## C14H18BrNO3S [P-1]
r2SCAN with spin–orbit coupling results
spin splitting of the valence band: 0.00 meV
spin-splitting parameter α of the valence band: 0.00 eV Å
spin-splitting energy ΔE (CB): 0.00 meV
conduction band spin splitting parameter α_c: 0.00 eV Å

## Li2SnSiS4 [Cm]
r2SCAN with spin–orbit coupling results
spin splitting of the valence band: 4 meV
spin-splitting parameter α of the valence band: 0.17 eV Å
spin-splitting energy ΔE (CB): 270 meV

## C3S2Cl4 [P21/c]
r2SCAN with spin–orbit coupling results
spin splitting of the valence band: 0.00 meV
spin-splitting parameter α of the valence band: 0.00 eV Å
spin-splitting energy ΔE (CB): 0.00 meV
conduction band spin splitting parameter α_c: 0.00 eV Å

## Na2SrMg(PO4)2 [C2/c]
r2SCAN with spin–orbit coupling results
spin splitting of the valence band: 0.00 meV
spin-splitting parameter α of the valence band: 0.00 eV Å
spin-splitting energy ΔE (CB): 0.00 meV
conduction band spin splitting parameter α_c: 0.00 eV Å

## C10H13NO5 [P-1]
r2SCAN with spin–orbit coupling results
spin splitting of the valence band: 0.00 meV
spin-splitting parameter α of the valence band: 0.00 eV Å
spin-splitting energy ΔE (CB): 0.00 meV
conduction band spin splitting parameter α_c: 0.00 eV Å

## C14H10CdO6 [P2/c]
r2SCAN with spin–orbit coupling results
spin splitting of the valence band: 0.00 meV
spin-splitting parameter α of the valence band: 0.00 eV Å
spin-splitting energy ΔE (CB): 0.00 meV
conduction band spin splitting parameter α_c: 0.00 eV Å

## AuAsOSe [P21]
r2SCAN with spin–orbit coupling results
spin splitting of the valence band: 0.00 meV
spin-splitting parameter α of the valence band: 0.10 eV Å
spin-splitting energy ΔE (CB): 32 meV

## Pd2PoO4 [I41/a]
r2SCAN with spin–orbit coupling results
spin splitting of the valence band: 0.00 meV
spin-splitting parameter α of the valence band: 0.00 eV Å
spin-splitting energy ΔE (CB): 0.00 meV
conduction band spin splitting parameter α_c: 0.00 eV Å

## KSn(C2O4)F [P21/c]
r2SCAN with spin–orbit coupling results
spin splitting of the valence band: 0.00 meV
spin-splitting parameter α of the valence band: 0.00 eV Å
spin-splitting energy ΔE (CB): 0.00 meV
conduction band spin splitting parameter α_c: 0.00 eV Å

## C14H9F3N4O [P-1]
r2SCAN with spin–orbit coupling results
spin splitting of the valence band: 0.00 meV
spin-splitting parameter α of the valence band: 0.00 eV Å
spin-splitting energy ΔE (CB): 0.00 meV
conduction band spin splitting parameter α_c: 0.00 eV Å

## GeSiS3 [P21/c]
r2SCAN with spin–orbit coupling results
spin splitting of the valence band: 0.00 meV
spin-splitting parameter α of the valence band: 0.00 eV Å
spin-splitting energy ΔE (CB): 0.00 meV
conduction band spin splitting parameter α_c: 0.00 eV Å

## Tl3Sr2PaO6 [C2/m]
r2SCAN with spin–orbit coupling results
spin splitting of the valence band: 0.00 meV
spin-splitting parameter α of the valence band: 0.00 eV Å
spin-splitting energy ΔE (CB): 0.00 meV
conduction band spin splitting parameter α_c: 0.00 eV Å

## CsK2RhO4 [I-42m]
r2SCAN with spin–orbit coupling results
spin splitting of the valence band: 0.00 meV
spin-splitting energy ΔE (CB): 16 meV

## AuS [C2/m]
r2SCAN with spin–orbit coupling results
spin splitting of the valence band: 0.00 meV
spin-splitting parameter α of the valence band: 0.00 eV Å
spin-splitting energy ΔE (CB): 0.00 meV
conduction band spin splitting parameter α_c: 0.00 eV Å

## Ca4Nb2O9 [P21/c]
r2SCAN with spin–orbit coupling results
spin splitting of the valence band: 0.00 meV
spin-splitting parameter α of the valence band: 0.00 eV Å
spin-splitting energy ΔE (CB): 0.00 meV
conduction band spin splitting parameter α_c: 0.00 eV Å

## KY3Ag2Se6 [C2/m]
r2SCAN with spin–orbit coupling results
spin splitting of the valence band: 0.00 meV
spin-splitting parameter α of the valence band: 0.00 eV Å
spin-splitting energy ΔE (CB): 0.00 meV
conduction band spin splitting parameter α_c: 0.00 eV Å